{"formula": "gallium monoselenide (GaSe)", "case": "two-dimensional structure, +0.5% uniaxial strain along a shortest lattice vector", "xc": "HSE06@PBE", "valence band maximum below the vacuum level [eV]": 6.23}
{"formula": "Zr₂TiVC₄", "sg": "Pmmm", "case": "+1% uniaxial strain along [100]", "xc": "SevenNet-l3i5 (machine-learned potential)", "mean atomic volume [Å^3/atom]": 11.6}
{"formula": "IrPd₂NiGe₂", "sg": "P-4m2", "xc": "GGA-PBE", "mean density of states in a window of roughly ±0.2 eV centred on EF [states/eV per atom]": 0.384}
{"formula": "10H-carborundum", "sg": "P3m1", "xc": "PBE0@PBE", "calculated electronic band gap [eV]": 3.60, "experimental value": "SiC (4H): band gap 3.2 eV (approximate value)"}